Computed values

1. B1 lead(II) sulfide, substitutional scandium impurity at the lead site: r2SCAN+rVV10 Q_Bader(Sc), q = +1 1.88 e